Calculated properties

## amorphous InGaZnO4 generated with a cooling rate of 270 K/ps, O atom (bonded to 2 In and 1 Ga at 1.82 to 2.32 Å), non-defective cell, melt-quench realization 6
LAK on r2SCAN geometries results
remark: such values missed their lab check; a learned potential made the glass; the sign means little, as η is near 1
electric quadrupole coupling constant C_Q of the O-17 nucleus: -4.68 MHz